Zr3NbN4 in No. 221 was studied in LAK, where its DOS near EF (about ±0.2 eV) equals 0.406 states/eV per atom.
WMo3 in P4/mmm was studied in PBEsol, where its intrinsic resistivity at 300 K equals 6 micro-ohm cm.
Experiment gives HfC (Fm-3m) a bulk modulus of 241 GPa (298 K). rock salt hafnium carbide in No. 225 was studied in PBE, where its bulk modulus B0 equals 241 GPa.
Within PBEsol, rhombohedral aluminum carbide ([0001] axis strained uniaxially by +1.5%) is found to have a frequency of the lowest Γ-point optical mode (negative values denote imaginary frequencies) of 166.4 1/cm, a direction-averaged lattice contribution to the thermal conductivity at 300 K of 24.73 W m⁻¹ K⁻¹, a κ_lat ⊥ c at 300 K of 25.80 W m⁻¹ K⁻¹, a lattice thermal conductivity in the c direction at 300 K of 22.60 W m⁻¹ K⁻¹ and a directionally averaged lattice thermal conductivity at 300 K without isotope scattering of 24.79 W m⁻¹ K⁻¹.